Simulation summary

Q: What does PBE+D3(BJ)+SOC give for a 2D sheet of InS (uniaxial strain ε_xx = -2.4%, x ∥ shortest lattice vector) (remark: doubtful)?
A: The harmonic mean of the directional hole effective masses is 3.616 m_e.

Task: estimate the PBE+D3(BJ) result for ordered In₀.₂₅Ga₀.₇₅Se (P3m1).
Answer: harmonic mean of the directional hole effective masses 0.172 m_e

Experimentally, unstrained GaN (zincblende, wurtzite) has a hole mass of 0.6 m_e (300 K).
Q: What does r²SCAN+D3(BJ) give for cubic GaN (uniaxial [001] strain of +2.25%)?
A: The harmonic mean of the directional hole effective masses is 0.376 m_e, the strain energy E_s is 3.122 meV atom⁻¹ and the uniaxial stress (tension positive) is 4.062 GPa.

Task: estimate the PBE result for Ag₃Cl₂Br (P6̄m2) (remark: doubtful).
Answer: harmonic mean of the directional hole effective masses 1.038 m_e

Task: estimate the r2SCAN result for Zr₂HfSiO₈ (Cmmm).
Answer: harmonic mean of the directional hole effective masses 2.289 m_e

Task: estimate the PBEsol result for Mg₃SeTe₂ (P3m1).
Answer: harmonic mean of the directional hole effective masses 0.437 m_e, Hill shear modulus 12.51 GPa, Young's modulus (Voigt–Reuss–Hill average) 33.92 GPa, elastic stiffness c11 59.52 GPa and elastic stiffness c12 30.31 GPa

Task: estimate the GFN1-xTB (tight binding) result for ordered Hf₀.₂₅Ti₀.₇₅O₂ (P2/m) (-1% (001) biaxial strain).
Answer: harmonic mean of the directional hole effective masses 0.817 m_e, strain energy E_s 1.432 meV atom⁻¹ and half-trace of the in-plane stress tensor (compression negative) -2.316 GPa

Q: What does PBE give for AsAlO₃ (R3m) (1.5 GPa)?
A: The harmonic mean of the directional hole effective masses is 1.431 m_e.

Q: What does PBEsol give for ordered Mg₀.₅Zn₀.₅Ga₂O₄ (F4̄3m)?
A: The harmonic mean of the directional hole effective masses is 2.478 m_e.

Task: estimate the PBEsol result for ScAlO3 (R3m) (+2% uniaxial strain along [11-20], other dimensions held).
Answer: harmonic mean of the directional hole effective masses 0.876 m_e, strain energy E_s 3.771 meV atom⁻¹ and uniaxial stress (tension positive) 6.080 GPa

Q: What does PBE+SOC give for Si₂GeO₆ (C2) (remark: doubtful)?
A: The harmonic mean of the directional hole effective masses is 3.443 m_e.

Task: estimate the LDA result for SnGeO2 (P4/nmm).
Answer: harmonic mean of the directional hole effective masses 2.757 m_e

Task: estimate the LDA result for alpha-Ga₂O₃ (R3̄c) ((0001) biaxial strain, ε_∥ = +3%, ε_⊥ = 0).
Answer: harmonic mean of the directional hole effective masses 1.503 m_e

Q: What does PBE give for NaScZr₂O₆ (I4̄2m)?
A: The harmonic mean of the directional hole effective masses is 1.299 m_e.

Task: estimate the r2SCAN result for GaAlBAs3 (P3m1).
Answer: harmonic mean of the directional hole effective masses 0.172 m_e, Hill shear modulus 55.38 GPa, Young's modulus (Voigt–Reuss–Hill average) 136.4 GPa, elastic stiffness c11 154.6 GPa and elastic stiffness c12 44.72 GPa

Task: estimate the mBJ result for LuAl₃O₆ (R3) (remark: doubtful).
Answer: harmonic mean of the directional hole effective masses 2.622 m_e

Q: What does TASK give for ordered GeS₀.₅Se₀.₅ (Pmn2₁) ((010) biaxial strain, ε_∥ = +2.4%, ε_⊥ = 0) (remark: doubtful)?
A: The harmonic mean of the directional hole effective masses is 0.445 m_e.

Task: estimate the GFN1-xTB (tight binding) result for beta-Si₃N₄ (P6₃/m) (+1% (101̄0) biaxial strain).
Answer: harmonic mean of the directional hole effective masses 1.671 m_e, strain energy E_s 2.413 meV atom⁻¹ and half-trace of the in-plane stress tensor (compression negative) 3.383 GPa

Q: What does r2SCAN give for GeCO4 (C2)?
A: The harmonic mean of the directional hole effective masses is 3.891 m_e.

Q: What does LAK give for CdSnO3 (C2/m) (-3% biaxial strain in the (001) plane) (remark: doubtful)?
A: The harmonic mean of the directional hole effective masses is 4.210 m_e.

Q: What does WC give for In₂AlN₃ (Immm)?
A: The harmonic mean of the directional hole effective masses is 0.524 m_e.

Task: estimate the WC result for CaPbSn2O6 (Pmm2) (remark: doubtful).
Answer: harmonic mean of the directional hole effective masses 1.957 m_e

Q: What does PBE give for YInGa₂N₄ (Cm)?
A: The harmonic mean of the directional hole effective masses is 0.593 m_e.

Q: What does r²SCAN+rVV10 give for ordered In₀.₅Ga₀.₅Se (P6₃mc)?
A: The harmonic mean of the directional hole effective masses is 0.247 m_e, the Hill shear modulus is 17.14 GPa, the Young's modulus (Voigt–Reuss–Hill average) is 43.03 GPa, the elastic stiffness c11 is 83.18 GPa and the elastic stiffness c12 is 24.86 GPa.